amorphous oxide of In and Zn in the atomic ratio 1:3, In atom (with a share of the trapped electrons; neighbours O at 2.13, 2.15, 2.27 and 2.35 Å; nearest metal Zn at 2.70 Å; 6.16 Å from the defect) at interstitial H (charge -1; as a hydroxyl; nearest metals Zn at 2.4 Å, In at 2.5 Å, Zn at 2.6 Å, In at 2.6 Å and Zn at 2.8 Å)
functional: LAK on r²SCAN geometries
remark: such values missed their lab check, which had only other elements; a learned potential made the glass; metals trap two of the electrons, and in HSE06 such forms are almost never as stable as charge +1; includes a lasting rearrangement of the glass
¹¹⁵In quadrupole coupling C_Q (eQV_zz/h): 186 MHz
EFG asymmetry parameter η: 0.76